Calculated properties

LaP₂Pt₂Sr (#194) / r2SCAN / elongation of the equilibrium shape: 1 / flatness of the equilibrium shape: 1.08 / mean surface energy of the equilibrium shape: 0.97 J/m² / formation energy of a 5 nm particle: -1.239 eV per atom / sphericity of the equilibrium shape: 0.92
orthorhombic barium metaplumbate / r2SCAN+rVV10 / elongation of the equilibrium shape: 1.01 / flatness of the equilibrium shape: 1.031 / share of the equilibrium shape on its main form of face: 32 % / mean surface energy of the equilibrium shape: 1.14 J/m² / formation energy of a 5 nm particle: -1.853 eV per atom / sphericity of the equilibrium shape: 0.96
SrZn3Ga (I4mm) / r2SCAN / elongation of the equilibrium shape: 1 / flatness of the equilibrium shape: 1.11 / share of the equilibrium shape on its main form of face: 51 % / mean surface energy of the equilibrium shape: 0.884 J/m² / formation energy of a 5 nm particle: -0.193 eV per atom / sphericity of the equilibrium shape: 0.95
CaMgPd (Pnma) / r2SCAN / elongation of the equilibrium shape: 1.03 / flatness of the equilibrium shape: 1.026 / share of the equilibrium shape on its main form of face: 32 % / mean surface energy of the equilibrium shape: 0.85 J/m² / formation energy of a 5 nm particle: -0.456 eV per atom / sphericity of the equilibrium shape: 0.95
P₂SeY₃ (#164) / r2SCAN+rVV10 / elongation of the equilibrium shape: 1 / flatness of the equilibrium shape: 1.01 / share of the equilibrium shape on its main form of face: 95 % / mean surface energy of the equilibrium shape: 0.95 J/m² / formation energy of a 5 nm particle: -1.827 eV per atom / sphericity of the equilibrium shape: 0.82
Te₄Zr₅ (#87) / r2SCAN+rVV10 / elongation of the equilibrium shape: 1.82 / flatness of the equilibrium shape: 1 / share of the equilibrium shape on its main form of face: 62 % / mean surface energy of the equilibrium shape: 0.862 J/m² / formation energy of a 5 nm particle: -0.791 eV per atom / sphericity of the equilibrium shape: 0.86
Sc₃Te₄ (#166) / r2SCAN+rVV10 / elongation of the equilibrium shape: 1 / flatness of the equilibrium shape: 3.45 / share of the equilibrium shape on its main form of face: 63 % / mean surface energy of the equilibrium shape: 0.31 J/m² / formation energy of a 5 nm particle: -1.258 eV per atom / sphericity of the equilibrium shape: 0.70
Ge₃LiSbTe₅ (#160) / r2SCAN+rVV10 / elongation of the equilibrium shape: 1 / flatness of the equilibrium shape: 1.06
Dy₃S₇Y₂ (#12) / r2SCAN / elongation of the equilibrium shape: 1.02 / flatness of the equilibrium shape: 1.073 / share of the equilibrium shape on its main form of face: 56 % / mean surface energy of the equilibrium shape: 0.70 J/m² / formation energy of a 5 nm particle: -2.262 eV per atom / sphericity of the equilibrium shape: 0.86
Sc₅Se₅Si (#12) / r2SCAN / elongation of the equilibrium shape: 1.06 / flatness of the equilibrium shape: 1.093 / share of the equilibrium shape on its main form of face: 36 % / mean surface energy of the equilibrium shape: 0.60 J/m² / formation energy of a 5 nm particle: -1.633 eV per atom / sphericity of the equilibrium shape: 0.82
Bi2NiO6 (P42/mnm) / r2SCAN (remark: with most of the surface rearranged) / elongation of the equilibrium shape: 1.07 / flatness of the equilibrium shape: 1 / share of the equilibrium shape on its main form of face: 28 % / mean surface energy of the equilibrium shape: 0.88 J/m² / formation energy of a 5 nm particle: -0.887 eV per atom / sphericity of the equilibrium shape: 0.927
stannite CZTSe / r2SCAN+rVV10 / elongation of the equilibrium shape: 1 / flatness of the equilibrium shape: 1.24 / share of the equilibrium shape on its main form of face: 27 % / mean surface energy of the equilibrium shape: 0.57 J/m² / formation energy of a 5 nm particle: -0.355 eV per atom / sphericity of the equilibrium shape: 0.95